formula & space group & system & method & lattice constant a [Å] & lattice constant b [Å] & lattice constant c [Å] & mean distance from the doped site to its 6 nearest neighbours [Å] & change in volume per atom [%] \\
\hline
TaNbP₂ & Pc, #7 & Sb-for-P substitution (Sb_P) (next to 1 Nb and 5 Ta), substituted fraction x = 1/16 & DFT (r2SCAN) & 4.750 & 9.495 & 6.210 & 2.680 & 2.088 \\